We ran r2SCAN on IrCu [P4mm] and found that its formation energy is 0.13 eV per atom.

We ran PBEsol on Ag2TiCrS4 [P2/m] and found that its formation energy is -0.72 eV per atom.

We ran r²SCAN+rVV10 on Ti4GaN2S [P-6m2] and found that its formation energy is -1.60 eV per atom.

When TaNb5As2P4 [Imm2] is calculated with r2SCAN, the formation energy is -0.98 eV per atom.